{"compound": "tetragonal strontium metatantalate", "space_group": "P4/mmm", "observed": "SrTa2O6 (orthorhombic, Pnma): band gap = 4.4 eV", "method": "HSE06", "theoretical band gap [eV]": 3.6}
{"compound": "hexagonal C4GeMo2Ti3", "space_group": "P6_3/mmc", "method": "r2SCAN", "bulk modulus [GPa]": 246}